First-principles data

| Crystal | Space group | Method | Mean atomic volume [Å³ per atom] |
|---|---|---|---|
| Ti4CoAl7 | No. 44 | DFT (PBE) | 15 |